Simulation summary

formula & system & functional & remark & result \\
\hline
densified non-crystalline SiO₂ & one Xe atom, lowest-energy site in one cell, centered 2.77 Å from the nearest atom of the pristine glass, shortest contact Xe–O 3.00 Å & r²SCAN+rVV10 & not checked against measurements; the glass is a bond-switching model & E(host + dissolved gas) − E(host) − E(free gas) 0.77 eV; ZPE term in the dissolution energy 0.02 eV \\
amorphous Ga-Zn oxide (Ga:Zn = 1:2) & O vacancy (charge +1; the missing O was bonded to 1 Ga and 3 Zn; nearest metals Zn at 2.0 Å, Zn at 2.1 Å, Zn at 2.3 Å, Zn at 3.0 Å and Ga at 3.0 Å) & LAK on r²SCAN geometries & not checked against measurements; a learned potential made the glass; this form is never the stable one in HSE06 & standard deviation σ of the entire In, Ga and H hyperfine pattern in ESR 1.5 mT; RMS field spread σ_B of the whole In, Ga and H EPR hyperfine pattern about its center of gravity (largest single-nucleus contribution excluded) 0.7 mT; spin PR (fraction of the ~160-atom supercell) 0.068 \\
gas-phase reaction InH2(OEt) → InH2(OH) + C2H4 & - & PBE0-D3(BJ) & not checked against measurements & Δ‡H at 298 K (one step) 243.8 kJ/mol; single-step entropy of the transition state relative to the reactants at 298 K and 1 bar 0 J/(mol K) \\
amorphous Ta2O5 with 4.7 OH per nm², carrying the product of O-H* + Ru(EtCp)2 → O-Ru(EtCp)* + EtCpH & H2 adsorbed, 1.27 nm² cell & transition-state theory on optB88-vdW//r²SCAN+rVV10 & not checked against measurements; one patch of a glass that a learned potential made; the adsorbed molecule has a nearly broken bond; the slab has a lower form & Arrhenius activation energy for molecular desorption (250 °C) 0.30 eV; log10 of the rate coefficient for molecular desorption in s⁻¹ at 150 °C 12.0; log10 of the rate coefficient for molecular desorption in s⁻¹ at 250 °C 12.7 \\